* MgCd2Zn3O6 (P31m), (10-10) surface, 10.2 Å film: DFT-PBE surface energy 0.72 J/m^2
* delafossite LaCuO2 (R-3m), (11-20) surface, 5.7 Å film: DFT-PBE conduction band minimum below the vacuum level 1.51 eV
* BaPb3 (R-3m), (0001) surface, 22.9 Å film: SevenNet-l3i5 (machine-learned potential) surface energy 0.08 J/m^2
* PbSSnTe(11-20) surface (R3m), 8.6-Å-thick slab: DFT-PBEsol ionization potential 4.54 eV
* W3Ge2Si4, (100) film, about 12 Å thick ({112} on the underlying tetragonal axes): DFT (LDA) work function 4.90 eV
* GeSi5 (Cm), neutral O interstitial, calculated in a cell of 36 atoms: DFT-PBEsol theoretical max. energy gap near EF 0.322 eV, theoretical occupied-unoccupied gap 0.322 eV
* GeSi5W3 (Fmm2), vanadium atom occupying a W lattice site (next to 1 Ge and 9 Si), 1 in every 9 substituted: DFT-PBE (remark: doubtful: it includes the strain energy of another functional's geometry) substitution energy E_sub -0.38 eV
* CsCl-type AgLi(110) surface (Pm-3m), 9.0-Å-thick slab: DFT-PBE surface energy 0.62 J/m^2